| Compound | Case | Theory | Remark | Result |
|---|---|---|---|---|
| bimolecular gas-phase exchange BF3 + BCl3 → BClF2 + BCl2F | - | r²SCAN-D4//ωB97X-D3(BJ) | not checked against measurements | 298 K enthalpy of the transition structure for elementary step 2 of 2 on the singlet PES relative to infinitely separated reactants 52.7 kJ/mol |
| bimolecular gas-phase exchange Rh(CH2CHCH2)(CO)2 + SiH2Cl2 → RhCl(CO)2 + SiH2ClCH2CHCH2 | - | PBE0-D3(BJ)//ωB97X-D3(BJ) | not checked against measurements | 298 K enthalpy of the transition structure for elementary step 2 of 2 on the singlet PES relative to infinitely separated reactants 87.1 kJ/mol |
| the gas-phase oxidative addition IrCl3 + H2 → IrH2Cl3 | - | PW6B95-D3(BJ)//ωB97X-D3(BJ) | the same calculation in ωB97M-V missed its lab check on activation energies; DFT didn't confirm the whole path; strong spin-orbit coupling is left out | 298 K enthalpy of the transition structure for elementary step 2 of 2 on the singlet PES relative to infinitely separated reactants -22.4 kJ/mol |
| the gas-phase oxygen transfer MoO3 + CO → MoO2 + CO2 | - | CCSD(T)//ωB97X-D3(BJ) | the same calculation in ωB97M-V missed its lab check on activation energies; the saddle lies below the separated products; part of the path wasn't followed, so the barrier may be higher; its basis overbinds saddles with such heavy atoms, so the barrier is probably too low | activation enthalpy ΔH‡ at 298 K relative to separated reactants (singlet pathway) -40.6 kJ/mol |
| gas-phase silylation IrCp(CO)2 + SiH4 → Ir(SiH3)(CO)2 + CpH | - | ωB97M-V//ωB97X-D3(BJ) | not checked against measurements; a lower saddle may exist | 298 K enthalpy of the transition structure for elementary step 2 of 2 on the singlet PES relative to infinitely separated reactants 119.9 kJ/mol |
| gas-phase oxidative addition Rh(EtCp) + H2 → RhH2(EtCp) | - | PBE0-D3(BJ)//ωB97X-D3(BJ) | the same calculation in ωB97M-V missed its lab check on activation energies; DFT didn't confirm the whole path | relative enthalpy of the triplet transition state for step 2 of 2 at 298 K (separated reactants = 0) -32.8 kJ/mol |
| gas-phase ligand exchange Cu(Me-amd) + SiH3N(CH3)2 → Cu(N(CH3)2) + SiH3N(C(CH3)(NCH3))(CH3) | Me-amd: N,N'-dimethylacetamidinate | ωB97M-V//ωB97X-D3(BJ) | not checked against measurements | 298 K enthalpy of the transition structure for elementary step 1 of 2 on the singlet PES relative to infinitely separated reactants -78.3 kJ/mol |
| gas-phase ligand exchange Ir(acac)(cod) + Si2H6 → IrH(cod) + CH3C(O)CHC(CH3)OSiH2SiH3 | acac: acetylacetonate, cod: 1,5-cyclooctadiene | ωB97M-V//ωB97X-D3(BJ) | not checked against measurements | 298 K enthalpy of the transition structure for elementary step 2 of 2 on the singlet PES relative to infinitely separated reactants 68.4 kJ/mol |